Calculated properties

[LAK on r2SCAN geometries] underdense amorphous InGaZnO₄ of density 5.53 g/cm³, In atom (bonded to 5 O at 2.07 to 2.20 Å), non-defective cell, melt-quench realization 5 (remark: such values missed their lab check, which had only other elements; a learned potential made the glass): indium-115 quadrupolar coupling C_Q = 165 MHz